First-principles data

formula; space group; method; electron effective mass [electron masses]
GeSi4C5; P3m1; GFN1-xTB (tight binding); 0.54
GeHfO4; P-42_1m, tetragonal; RPBE; 0.45